Ir₄Al₅ in P1̄, no. 2
functional: DFT-PBEsol
remark: doubtful: it relaxed to a cell whose proportions differ from the given one's by over 8%
volume per atom: 14.1 Å^3/atom

ZnGeF6 in P-31c
functional: OFR2
E_f: -2.37 eV atom⁻¹

Tl₂AsBi in I4̄2d, no. 122
functional: SevenNet-0 (machine-learned potential)
remark: without LO-TO splitting
highest phonon wavenumber at q = 0 (without LO–TO splitting): 158 1/cm

WHfS₂Te₂ in P3̄m1, no. 164, -0.5% (0001) biaxial strain
functional: HSE06+D3(BJ)
DOS within ~0.4 eV of EF: 0.362 states/eV per atom

Fe3PtNi2 in Cmmm, +2.4% shear strain between [001] and [100]
functional: DFT-PBEsol
magnetic moment per atom: 1.60 μ_B/atom

Hf₂AlN in R3m, no. 160
functional: DFT-PBEsol
DOS within ~0.2 eV of EF: 0.361 states/eV per atom
average Fermi velocity: 4.960 10⁵ m/s

Sc₃Pd₂Zn₃Ga in P6̄, no. 174
functional: DFT-r2SCAN
E_f: -0.68 eV atom⁻¹

Ni₈CuRhAl₁₀ in I4/mmm, no. 139, +1.5% (001) biaxial strain
functional: DFT-r2SCAN
calculated bandgap energy: 0.00 eV